We ran PBEsol on orthorhombic Fe3Co5Pt (Imm2) (remark: doubtful: the cell and its end members may not have kept one structure) and found that its mixing enthalpy with respect to I4/mmm Co8Pt and I4/mmm Fe8Pt is 14.41 meV per atom.